Calculated properties

Ta$_{2}$MnPd$_{9}$ (space group P4/mmm, tetragonal) by DFT-r2SCAN -> magnetic moment per atom 0.0 μB/atom
SrZnF6 (space group P-1) by DFT-r2SCAN -> magnetic moment per atom 0.2 μB/atom
RbCeTeSe (space group R3m) by r2SCAN+rVV10 -> magnetic moment per atom 0.0 μB/atom
LaCu$_{3}$Ru$_{4}$O$_{12}$ (space group Im$\bar{3}$, cubic) by DFT-r2SCAN -> magnetic moment per atom 0.2 μB/atom
TiRh$_{2}$P$_{12}$ (space group C2/c, monoclinic) by DFT-r2SCAN -> magnetic moment per atom 0.0 μB/atom
orthorhombic perovskite NaCoF$_{3}$ by r2SCAN+U -> magnetic moment per atom 0.0 μB/atom
Ba$_{2}$YCoO$_{5}$ (space group P2$_{1}$, monoclinic) by r2SCAN+U -> magnetic moment per atom 0.0 μB/atom
MnHfSe$_{4}$ (space group P2/m, monoclinic) by r2SCAN+rVV10 -> magnetic moment per atom 0.0 μB/atom